Computed values

Compound; Symmetry; Theory; Result
MgGe3Br8; R-3m; r2SCAN+rVV10; "avg. Bader charge (Mg) 1.71 e; avg. Bader charge (Ge) 1.00 e; avg. Bader charge (Br) -0.59 e"
BaSr2Te3; P-3m1; r2SCAN+rVV10; "avg. Bader charge (Ba) 1.40 e; avg. Bader charge (Sr) 1.49 e; avg. Bader charge (Te) -1.46 e"